First-principles data

Tl3In2Cl2Br3 (space group Cm), -1.2% biaxial strain in the (001) plane; r²SCAN (remark: without LO-TO splitting); highest Γ-point phonon frequency: 127 cm⁻¹
tetragonal CuBS2 (space group I-42d), -1% [110] uniaxial strain; r²SCAN; mean atomic volume: 14 Å³ per atom